Computed values

MACE-MPA-0 (machine-learned potential) run on In2Ga2BSb5 [I-4m2] finished: volume = 29.7 Å³/atom
MACE-MPA-0 (machine-learned potential) run on La2NiGa [P4/mmm] finished: volume = 24.7 Å³/atom